{"compound": "monoclinic HfO2", "system": "nearest-neighbor Sc_Hf–N_O pair, lowest formation energy configuration for each q", "method": "DD-r²SCAN", "remark": "the supercell may bias an open shell's anisotropy; not checked against measurements", "gradient of formation energy against tensile biaxial strain, (001) plane, charge +1, p-type limit (E_F at VBM) [meV/%]": -30, "formation energy change per unit tensile strain under [100] uniaxial stress, q = +1, E_F at the valence band maximum [meV/%]": -26}
{"compound": "beta-Ga2O3", "system": "nearest-neighbor Mg_Ga–Fe_Ga pair, lowest formation energy configuration for each q", "method": "r2SCAN meta-GGA", "remark": "the supercell may bias an open shell's anisotropy; not checked against measurements", "gradient of formation energy against tensile biaxial strain, (001) plane, charge +1, p-type limit (E_F at VBM) [meV/%]": 24, "formation energy change per unit tensile strain under [100] uniaxial stress, q = +1, E_F at the valence band maximum [meV/%]": 13}